According to PBEsol on HSE06 geometries, the (V_Ga + V_As) complex in GaAs (gallium(III) arsenide) (charge -1, spin 1/2, about Cs symmetry, nucleus: As with 4 Ga at 2.45 to 2.46 Å, 6.21 Å from the atom with the most spin, mean of 2 alike) (remark: this charge is never the stable one) has a ⁷⁵As nuclear quadrupole coupling constant of 8.32 MHz and an atomic spin population (Voronoi partitioning) of 0.014 electrons.
At the PBEsol on HSE06 geometries level, the (As_Si + As_Si) complex in α-quartz silicon dioxide (charge +1, spin 1/2, about C1 symmetry, nucleus: As with 4 O at 1.68 Å, part of the defect, 3.15 Å from the atom with the most spin) (remark: this charge is never the stable one) shows a ⁷⁵As nuclear quadrupole coupling constant of -28.7 MHz and an atomic spin population (Voronoi partitioning) of 0.007 electrons.
According to hybrid DFT (HSE06), As_N in AlN (aluminum nitride) (charge +1, spin 1/2, about C3v symmetry, nucleus: As with 4 Al at 2.27 to 2.47 Å, part of the defect and with the most spin) has a ⁷⁵As nuclear quadrupole coupling constant of 311 MHz, an asymmetry parameter η of 0.00, an atomic spin population (Voronoi partitioning) of 0.499 electrons, a spin-up minus spin-down s occupation in the atom's PAW sphere of 0.005 electrons, a local p-channel spin population (PAW-sphere projection) of 0.300 electrons and a Nd↑ − Nd↓ in the atom's PAW sphere of 0.001 electrons.
According to PBEsol on HSE06 geometries, As_O in corundum (aluminum oxide) (charge 0, spin 1/2, about C2 symmetry, nucleus: As with 4 Al at 2.15 to 2.28 Å, part of the defect and with the most spin) has a ⁷⁵As nuclear quadrupole coupling constant of 333 MHz and an atomic spin population (Voronoi partitioning) of 0.552 electrons.